First-principles data

* orthorhombic TiPtCuAl3 (010) in Amm2, No. 38, 5.5-Å-thick slab: PET-OMat-S (machine-learned potential) surface energy γ 1.7 J/m2